First-principles data

[r2SCAN+rVV10 shifted to the HSE06 gap] AgKPo (space group P4/nmm): long-wavelength index of refraction = 2.81, high-frequency relative permittivity = 7.87, index of refraction at 589 nm = 3.01, long-wavelength Δn = 0.138, double refraction for 589 nm light = 0.022, direct absorption onset at α = 1 μm⁻¹ = 0.84 eV